{"formula": "Ga0.25Al0.75N–Al0.75In0.25N heterointerface on a (10−10) Al0.75In0.25N substrate", "xc": "HSE06 + spin-orbit coupling", "computed energy gap of the first layer [eV]": 4.49}